## SnPbBiSbO4Cl2 in #8, (2,2) superlattice
PBE0@PBE results
calculated band gap: 3.24 eV

## Pd2CuNiIn4Bi2 in P3m1, 1 + 1 superlattice
HSE06 results
remark: doubtful: it includes the strain energy of another functional's geometry
energy of formation: -0.24 eV per atom

## InCu in #194
r2SCAN results
energy of formation: 0.01 eV per atom

## YGaGe2 in #123
r2SCAN results
density of states within about 0.4 eV of the Fermi level: 0.358 states/eV per atom

## Pt2Co in I4/mmm
r2SCAN results
net moment: 0.93 μB per atom

## A15 Mo3Pt
PBEsol results
density of states within about 0.4 eV of the Fermi level: 0.957 states/eV per atom

## Cu3Au-type Ni3Mn
LDA results
net moment: 0.96 μB per atom
observed: saturation moment per atom = 1.1 μB (Cu3Au type, 0 K, ordered state)

## V2Ni3Pd3 in Pmmn, 2 + 2 superlattice
PET-OMat-S (machine-learned potential) results
bulk modulus: 189 GPa

## ordered Mg0.5Cd0.5Te0.5Se0.5 in #99, (4,4) superlattice
PBEsol results
energy of formation: -0.67 eV per atom

## Sc2Ni8ZnAu in #115, (2,2) superlattice
PBEsol results
energy of formation: -0.43 eV per atom

## niobium mononitride (NbN) in #189
HSE06 results
density of states within about 0.4 eV of the Fermi level: 0.113 states/eV per atom

## Rh6IrPt in #123, (1,1) superlattice
r2SCAN results
density: 14.88 g/cm³
mean distance to the nearest neighbour: 2.689 Å
lattice constant a: 3.827 Å
lattice constant c: 7.659 Å
mean distance from Pt to its 12 nearest neighbours: 2.723 Å
mean distance from Ir to its 12 nearest neighbours: 2.691 Å